With r2SCAN meta-GGA, we obtain for a (1 0 0)-oriented surface of InGaN2 (Pmc21, No. 26) (GaN termination above InN and, on the other side, InN termination above GaN) a surface energy averaged over both terminations of 1.61 J m⁻² and an average isotropic surface stress (positive = tensile) of -0.4 N/m.

With r²SCAN+rVV10, we obtain for Ta2PdSe4S2 (C2/m) a V/N of 21.2 Å³/atom.

With r²SCAN with HSE06 band edges, we obtain for an interstitial H atom in SrO3 (Aea2, No. 41) an E_ZPL (electron capture, initial charge 0) of 3.68 eV, a Franck–Condon relaxation energy on electron trapping by the 0 charge state of 1.85 eV, an E_em (radiative e⁻ capture, initial charge 0) of 1.83 eV and a free-to-bound emission linewidth at 300 K (electron capture in charge state 0) of 0.89 eV.

Calculations on a B interstitial in Bi(BF4)3 (P63/m, No. 176) with r²SCAN with HSE06 band edges (remark: further charges may be stable) yield a no. of unpaired electrons for defect charge +3 of 0.00, a no. of unpaired electrons for defect charge +2 of 1 and a no. of unpaired electrons for defect charge +1 of 0.00.

With r2SCAN meta-GGA, we obtain for the (001) surface of Zr2O(PO4)2 (Cmce) (ending in O over P) an outward relaxation of surface O atoms relative to the slab center of 0.02 Å.

With r2SCAN meta-GGA, we obtain for 6H-perovskite Ba3BiIr2O9 a net magnetization of 0.00 μB per atom.

With r²SCAN+rVV10, we obtain for a self-trapped electron in LiNbCl6 (R-3) (remark: The perfect crystal gains by a distortion that a defect or a carrier set off in another calculation, so it is probably unstable at 0 K, and these numbers are for the undistorted form) a self-trapping energy of 0.26 eV, a trap level below the conduction band edge of 0.78 eV and a lattice distortion energy of 0.52 eV.

Calculations on C on O's site next to interstitial F in monoclinic HfO2 (P21/c) with PBE0 (remark: C_O–F_i(+3) can rearrange into a lower defect; C_O–F_i(+1) can rearrange into a lower defect; C_O–F_i can rearrange into a lower defect) yield a (3+/+) CTL above the VBM of 3.24 eV.

Calculations on a random alloy of Rh1.5V0.5O3 (R-3c, No. 167) with r²SCAN+U yield a site-averaged size of the atomic-sphere spin moment on vanadium of 1.48 μB.

With r²SCAN with HSE06 band edges, we obtain for a Mn substitutional on Ta in M'-type LuTaO4 (remark: further charges may be stable) a zero-phonon line energy E_ZPL for capture of a hole by the defect with charge -2 of 3.50 eV, an E_rel (h⁺ capture at q = -2) of 1.25 eV, an average vibrational quantum for hole capture by a center of charge -2 of 54 meV, a Huang–Rhys factor (lower bound) for hole capture in the -2 charge state of 23.4, a classical barrier for nonradiative hole capture in charge state -2 of 1.02 eV and a peak emission energy E_em for hole capture at charge -2 (if radiative) of 2.25 eV.

With DD-RSH-CAM, we obtain for As on Se's site in Tb3ONSe2 (C2/m) (site 4i at 0.37 0 0.53) (remark: 4f levels left out) a (2+/+) CTL above the VBM of 0.31 eV, a (2+/+) CTL below the CBM of 2.98 eV, a (+/0) CTL above the VBM of 1.46 eV, a (+/0) CTL below the CBM of 1.82 eV, a (0/-) CTL above the VBM of 1.51 eV and a (0/-) CTL below the CBM of 1.78 eV.

With RPA+ on HSE06's orbitals, we obtain for diffusion of interstitial Mo in In2O3 (bixbyite, charge state +6) (remark: r2SCAN's barrier changed by -0.56 eV from the smaller supercell to the larger, so it may not be converged in the cell's size; In r2SCAN another form that isn't compact lies up to 0.7 eV below the one that the barrier counts from; The lowest form's or the saddle's largest moves, in the smaller cell and then in HSE06, add up to over 0.8 Å, so HSE06's value is less sure; r2SCAN's value in the smaller cell, where this and the later corrections are taken, differs from the larger cell's by 0.56 eV; this method missed its lab check) an E_m (3D) of 2.30 eV.